r²SCAN+rVV10 run on cadmium tin phosphide chalcopyrite, (001)-oriented surface (remark: may be polar) finished: surface energy per unit area = 0.9 J/m2